Calculated properties

Crystal & Case & Theory & Remark & ¹⁷O quadrupole coupling C_Q (eQV_zz/h) [MHz] \\
\hline
a-InGaZnO4 cooled at a rate of 270 × 10¹² K/s & O atom (bonded to 2 In and 2 Zn at 1.91 to 2.31 Å), quenched, defect-free, sample ID 7 & LAK on r2SCAN geometries & such values missed their lab check; a learned potential made the glass & -3.11 \\